According to PBE0-D3(BJ), the gas-phase reaction HfCl3(OSiH3) → HfCl2(OSiH3) + Cl has a Hf-L bond length in the reactant (L = leaving ligand, bound through Cl) of 2.319 angstrom, a summed Wiberg-Mayer bond order to the departing ligand of 1.03, a relaxed stretching force constant of the bond being broken of 250 N/m, a QTAIM charge of the leaving ligand in the reactant of -0.63 e and an electronic bond dissociation energy without fragment relaxation of 536 kJ mol⁻¹. According to PBE0-D3(BJ), the gas-phase reaction HfCl3(OiPr) → HfCl2(OiPr) + Cl has a Hf-L bond length in the reactant (L = leaving ligand, bound through Cl) of 2.328 angstrom, a summed Wiberg-Mayer bond order to the departing ligand of 1.00, a relaxed stretching force constant of the bond being broken of 242 N/m, a QTAIM charge of the leaving ligand in the reactant of -0.65 e and an electronic bond dissociation energy without fragment relaxation of 537 kJ mol⁻¹. At the PBE0-D3(BJ) level, the gas-phase reaction HfCl3(OEt) → HfCl2(OEt) + Cl shows a Hf-L bond length in the reactant (L = leaving ligand, bound through Cl) of 2.327 angstrom, a summed Wiberg-Mayer bond order to the departing ligand of 1.00, a relaxed stretching force constant of the bond being broken of 243 N/m, a QTAIM charge of the leaving ligand in the reactant of -0.64 e and an electronic bond dissociation energy without fragment relaxation of 537 kJ mol⁻¹. At the PBE0-D3(BJ) level, the gas-phase reaction HfCl(NH2)3 → Hf(NH2)3 + Cl shows a Hf-L bond length in the reactant (L = leaving ligand, bound through Cl) of 2.369 angstrom, a summed Wiberg-Mayer bond order to the departing ligand of 0.90, a relaxed stretching force constant of the bond being broken of 210 N/m, a QTAIM charge of the leaving ligand in the reactant of -0.70 e and an electronic bond dissociation energy without fragment relaxation of 552 kJ mol⁻¹. At the PBE0-D3(BJ) level, the gas-phase reaction HfCl3(NH2) → HfCl2(NH2) + Cl shows a Hf-L bond length in the reactant (L = leaving ligand, bound through Cl) of 2.327 angstrom, a summed Wiberg-Mayer bond order to the departing ligand of 1.00, a relaxed stretching force constant of the bond being broken of 243 N/m, a QTAIM charge of the leaving ligand in the reactant of -0.64 e and an electronic bond dissociation energy without fragment relaxation of 534 kJ mol⁻¹. At the PBE0-D3(BJ) level, the gas-phase reaction HfEtCl3 → HfEtCl2 + Cl shows a Hf-L bond length in the reactant (L = leaving ligand, bound through Cl) of 2.317 angstrom, a summed Wiberg-Mayer bond order to the departing ligand of 1.05, a relaxed stretching force constant of the bond being broken of 245 N/m, a QTAIM charge of the leaving ligand in the reactant of -0.63 e and an electronic bond dissociation energy without fragment relaxation of 548 kJ mol⁻¹. According to PBE0-D3(BJ), the gas-phase reaction HfMeCl3 → HfMeCl2 + Cl has a Hf-L bond length in the reactant (L = leaving ligand, bound through Cl) of 2.314 angstrom, a summed Wiberg-Mayer bond order to the departing ligand of 1.06, a relaxed stretching force constant of the bond being broken of 250 N/m, a QTAIM charge of the leaving ligand in the reactant of -0.63 e and an electronic bond dissociation energy without fragment relaxation of 545 kJ mol⁻¹. At the PBE0-D3(BJ) level, the gas-phase reaction HfCl(NMe2)3 → Hf(NMe2)3 + Cl shows a Hf-L bond length in the reactant (L = leaving ligand, bound through Cl) of 2.390 angstrom, a summed Wiberg-Mayer bond order to the departing ligand of 0.83, a relaxed stretching force constant of the bond being broken of 194 N/m, a QTAIM charge of the leaving ligand in the reactant of -0.72 e and an electronic bond dissociation energy without fragment relaxation of 556 kJ mol⁻¹.